Simulation summary

BHN(C(CH3)(NCH3))(CH3)* → Me-amd* + BH* on the Ru(10-15) surface, Me-amd: N,N'-dimethylacetamidinate; rev-vdW-DF2 (remark: the barrier may be far too high, as the path may not begin at the reactant's lowest pose); B-N distance in the transition state (breaking bond): 2.14 Å; magnitude of the transition state's imaginary frequency (rigid slab): 233 cm-1; net Bader charge on the adsorbate in the transition state: -0.37 e; zero-point correction to the forward barrier: -0.04 eV